Simulation summary

RuGeO$_{4}$ (#65) was studied in GGA-PBEsol (remark: without LO-TO splitting), where its highest zone-center phonon frequency equals 780 cm⁻¹. hexagonal diamond silicon (0001) (#194) (slab thickness 9.5 Å, H-passivated) was studied in PW91, where its electron affinity equals 3.81 eV. IrPtSi$_{2}$ (010) (#11) (5.3 Å thick film) was studied in DFT-LDA, where its work function equals 4.92 eV. A neutral As-on-Al antisite in rock-salt AlAs (Fm-3m) (54-atom cell, Al-rich) was studied in GGA-PBEsol, where its formation energy equals 1.34 eV. CuInSSe (R3m) was studied in GGA-PBE, where its lattice constant a equals 4.017 Å, its lattice constant c equals 20.11 Å, its density equals 5.131 g/cm³, its mean distance to the nearest neighbour equals 2.443 Å and its shortest distance between two atoms equals 2.338 Å. Within GGA-PBEsol, an Au-for-Cu substitution (Au$_\text{Cu}$) (next to 2 Al, 4 Co and 8 Cu) in CoCu$_{2}$Al (#99) (sublattice concentration 1/16) is found to have a density of states within about 0.4 eV of the Fermi level of 0.566 states/eV per atom, a spin polarisation near the Fermi level of -3.87 %, a net spin moment of the cell of 1.974 μB and a largest spin moment on one atom of 0.273 μB. A two-dimensional crystal of In$_{5}$GaTe$_{3}$Se$_{3}$ (#8) (1-layer) was studied in r2SCAN+D3(BJ), where its mean distance to the nearest neighbour equals 2.637 Å, its height between the outermost atoms equals 5.589 Å, its lattice constant a equals 7.144 Å and its lattice constant b equals 12.33 Å. Within PBE+D3(BJ), MgZnI$_{4}$ (#10) is found to have a volume of 32.4 Å³ per atom. Within GGA-PBEsol, a neutral Mg vacancy in MgZn2O3 (I-4m2) (under -2.4% of biaxial strain in the (001) plane, 30-atom cell, from the pure elements) is found to have a formation energy of 8.04 eV. Within GGA-PBEsol, Ta3Nb5 (Pmmm) is found to have a formation energy of 0.00 eV per atom. hafnium titanate (HfTiO$_{4}$) (#13) was studied in SCAN, where its computed band gap equals 3.30 eV. Measurements on HfTiO4 (orthorhombic, Pbcn) find an optical gap of 3.42 eV (film, as deposited, indirect allowed transition, XPS Hf:Ti 0.48:0.52, optical absorption). The (11-20) surface of CdHgTe2 (P3m1) (9.4 Å film) was studied in PW91 (remark: doubtful: it includes the strain energy of another functional's geometry), where its surface energy equals 0.12 J/m². Within PET-OMAD-S+D3(BJ) (machine-learned potential), a neutral S antisite on the Se site (S$_\text{Se}$) in Zn$_{2}$Hg$_{2}$S$_{3}$Se (#25) (supercell size: 32 atoms, reference: pure elements) is found to have a formation energy of -0.40 eV. Within DFT-LDA, CuAl$_{6}$ (100) (#12) (11.2 Å thick film) is found to have a work function of 4.25 eV. Within r2SCAN+rVV10, a two-dimensional crystal of ε-gallium(II) telluride (3 layers thick) is found to have an ionization potential of 4.88 eV. In the lab, GaTe (C2/m) shows an ionisation energy of 4.95 eV. A Pb-for-Ga substitution (Pb$_\text{Ga}$) (site 1 of 2) in In$_{2}$GaN$_{3}$ (#156) (sublattice concentration 1/6) was studied in DFT-LDA, where its substitution energy equals 2.45 eV. fcc iridium was studied in GGA-PBE, where its density of states within about 0.4 eV of the Fermi level equals 0.932 states/eV per atom. TiZrCN (P4mm) was studied in revTPSS, where its density of states within about 0.4 eV of the Fermi level equals 0.263 states/eV per atom. Within PW91, LiAg (10-10) (#194) (7.6 Å thick film) is found to have a work function of 3.17 eV. A two-dimensional crystal of indium monotelluride (InTe) (#194) (1-layer) was studied in PET-OMAD-S (machine-learned potential) (remark: doubtful: it includes the strain energy of another functional's geometry), where its formation energy equals -0.27 eV per atom. BaSrMgWO$_{6}$ (#216) was studied in BLYP, where its shear modulus (Hill average) equals 70.49 GPa and its Young's modulus (Hill average) equals 176.6 GPa. A neutral B antisite on the N site (B$_\text{N}$) (next to 1 Al and 3 B) in AlBN$_{2}$ (#156) (supercell size: 36 atoms, reference: pure elements) was studied in DFT-LDA (remark: doubtful: it includes the strain energy of another functional's geometry), where its formation energy equals 5.30 eV. Within PET-MAD-S 1.6 (machine-learned potential), iridium(III) selenide (Ir$_{2}$Se$_{3}$) (#60) is found to have a bulk modulus of 158 GPa. hexagonal close-packed aluminum was studied in GGA-PBE, where its lattice constant a equals 2.859 Å, its lattice constant c equals 4.710 Å, its density equals 2.688 g/cm³, its mean distance to the nearest neighbour equals 2.859 Å and its shortest distance between two atoms equals 2.859 Å. In experiments on Al (Fm-3m), the density is 2.7 g/cm³ (cast).